{"compound": "rutile tin dioxide", "system": "cadmium on the tin site, charge +1, spin 3/2, about C1 symmetry, nucleus: Sn with 6 O at 2.06 to 2.07 Å, 3.92 Å from the atom with the most spin, mean of 2 alike", "method": "DFT-HSE06", "remark": "the isotropic part lacks core polarization", "tin-119 hyperfine tensor eigenvalue with the smallest absolute value [MHz]": 45.0, "intermediate-magnitude principal value of the ¹¹⁹Sn hyperfine tensor [MHz]": 47.4, "principal ¹¹⁹Sn hyperfine coupling constant of largest magnitude [MHz]": 48.0}